{"compound": "Al3Ir2", "space_group": "#164", "system": "neutral Al_Ir, 45-atom cell", "method": "SCAN+rVV10", "mean density of states in a window of roughly ±0.4 eV centred on EF [states/eV per atom]": 0.448}
{"compound": "TaZrHf2S8", "space_group": "#10", "system": "neutral Zr_Hf (site 1 of 2), 24-atom cell", "method": "rev-vdW-DF2", "mean density of states in a window of roughly ±0.4 eV centred on EF [states/eV per atom]": 0.286}
{"compound": "Pd9Zr2Ge", "space_group": "#123", "system": "Nb_Zr, 1 in 4", "method": "TM", "remark": "doubtful: the average over energy may be far from the value at the Fermi level itself, and can even change the other way", "mean density of states in a window of roughly ±0.4 eV centred on EF [states/eV per atom]": 0.362}
{"compound": "GaCo8Mn4Si3", "space_group": "#166", "system": "neutral V_Co (site 3 of 4), 48-atom cell", "method": "PBEsol", "mean density of states in a window of roughly ±0.4 eV centred on EF [states/eV per atom]": 0.451, "spin polarisation of the electronic states near the Fermi level [%]": 69.46, "net spin magnetization integrated over the cell [μ_B]": 54, "largest on-site spin moment [μ_B]": 2.919}
{"compound": "PdPt4MgSb", "space_group": "#123", "method": "sX-LDA", "mean density of states in a window of roughly ±0.4 eV centred on EF [states/eV per atom]": 0.266}
{"compound": "PdTe", "space_group": "R-3m", "method": "r2SCAN+rVV10", "mean density of states in a window of roughly ±0.4 eV centred on EF [states/eV per atom]": 0.490}
{"compound": "Mn2MoB4", "space_group": "#71", "system": "neutral V_B (3-fold site), 35-atom cell", "method": "r2SCAN+rVV10", "mean density of states in a window of roughly ±0.4 eV centred on EF [states/eV per atom]": 0.299, "spin polarisation of the electronic states near the Fermi level [%]": -16.28, "net spin magnetization integrated over the cell [μ_B]": 22.68, "largest on-site spin moment [μ_B]": 2.541}
{"compound": "Cu2RhMg", "space_group": "#123", "system": "neutral N_i, 32-atom cell", "method": "LDA", "mean density of states in a window of roughly ±0.4 eV centred on EF [states/eV per atom]": 0.411}
{"compound": "AlRu2Nb", "space_group": "#225", "system": "Mo_Ru, 1 in 16", "method": "SOGGA", "mean density of states in a window of roughly ±0.4 eV centred on EF [states/eV per atom]": 0.405}
{"compound": "NbPdCu4", "space_group": "F-43m", "system": "neutral B interstitial, 24-atom cell", "method": "r2SCAN+SOC", "mean density of states in a window of roughly ±0.4 eV centred on EF [states/eV per atom]": 0.448}
{"compound": "IrMn3", "space_group": "#221", "system": "neutral C_i, 32-atom cell", "method": "r2SCAN", "mean density of states in a window of roughly ±0.4 eV centred on EF [states/eV per atom]": 0.867, "spin polarisation of the electronic states near the Fermi level [%]": -20.38, "net spin magnetization integrated over the cell [μ_B]": 96.1, "largest on-site spin moment [μ_B]": 4.049}
{"compound": "Cu2La2O5", "space_group": "#55", "method": "rev-vdW-DF2", "mean density of states in a window of roughly ±0.4 eV centred on EF [states/eV per atom]": 0.247}